When In solute at the (11-22)[1-100] symmetrical tilt grain boundary in hcp Ru (solute swapped for a Ru atom 2.3 Å from the plane of the boundary, one per 0.95 nm² of boundary area) is calculated with r²SCAN (remark: this method missed its lab check), the segregation energy relative to a substitutional site in bulk Ru (negative = favorable segregation) is -0.20 eV. We ran r²SCAN on Ge at the Ru/TiN coincidence phase boundary, (0001) plane of Ru against the Ti-terminated (111) plane of TiN (substitutional at the Ru site under greatest compression, 1.01 nm² per solute, 16:13 supercell matching, rotation 13.9°, in-plane strain in TiN of 0.3% and 0.3%) (remark: not checked against measurements; an idealized interface, with no sites tried inside the TiN) and found that its segregation energy relative to a substitutional site in bulk Ru (negative = favorable segregation) is -0.15 eV. When In at the Ru(0001)/O-terminated α-quartz SiO2(0001) coincidence interface (on the most open Ru position, 1 solute per 0.82 nm², 13:4 surface-cell ratio, 13.9° in-plane rotation, SiO2 under -0.9% and -0.9% strain) is calculated with r²SCAN (remark: not checked against measurements; an idealized interface, with no sites tried inside the SiO2), the segregation energy relative to a substitutional site in bulk Ru (negative = favorable segregation) is -1.82 eV. When Mn at the coincidence interface of Ru(0001) with N-terminated WC-type TaN(0001) (substituting on the most compressed Ru site, one solute atom per 1.01 nm², matched at 16:13 surface cells, rotated by 13.9°, TaN strained by 2.2% and 2.2%) is calculated with r²SCAN (remark: not checked against measurements; an idealized interface, with no sites tried inside the TaN), the segregation energy relative to a substitutional site in bulk Ru (negative = favorable segregation) is -0.98 eV.